Simulation summary

[DFT-PBE] Ba₃TaTi₂O₉ in P4/mmm, -4.5% [100] uniaxial strain, lateral dimensions fixed (remark: doubtful): near-Fermi-level density of states (DOS, window half-width ≈ 0.4 eV) = 0.187 states/eV per atom
[PET-OMat-S (machine-learned potential)] spinel FeIn₂S₄: bulk modulus K = 69 GPa
[DFT-PBEsol] Ta₃VO₁₀ in Pm, -1.5% biaxial strain parallel to (100) (remark: without LO-TO splitting): highest optical phonon frequency at Γ = 1027 cm^-1
[DFT-PBE] NaCl-type GdN, at p = 12 GPa: total magnetic moment per atom = 3.5 μB/atom [lab value: GdN (Fm-3m) at ambient pressure: saturation moment per atom 3.5 μB]
[DFT-PBE] HgCuC₂O₆ in R3̄: total magnetic moment per atom = 0.1 μB/atom
[rev-vdW-DF2] hexagonal GaTe in P6₃/mmc: ΔEf = -0.3 eV atom⁻¹ [lab value: GaTe (C2/m): formation enthalpy -78 kJ/mol (298 K, calorimetry)]
[DFT-PBE] KLaTi₂O₆ in Fm3̄m (remark: doubtful): harmonic mean of the directional hole effective masses = 1.394 m0
[DFT-PBE] ScCuTe2 in P3m1, +2% uniaxial strain along [11-20] (remark: without LO-TO splitting): highest optical phonon frequency at Γ = 215 cm^-1
[DFT-PBEsol] Pb₄GeSn₃ in P2, +1% axial strain in the [001] direction: near-Fermi-level density of states (DOS, window half-width ≈ 0.2 eV) = 0.176 states/eV per atom, strain energy = 0.374 meV per atom, longitudinal stress in uniaxial tension (+) or compression (−) = 0.319 GPa
[PBE+U] NaNiZrO₄ in Imma: total magnetic moment per atom = 0.1 μB/atom
[DFT (LDA)] Cu₂InAlO₄ in Imm2: effective mass of electrons = 0.53 m0
[MS2] ZrMoC2 in P4/mmm, +1.5% biaxial strain in the (001) plane: near-Fermi-level density of states (DOS, window half-width ≈ 0.2 eV) = 0.432 states/eV per atom, mean magnitude of the group velocity on the Fermi surface = 6.235 10⁵ m/s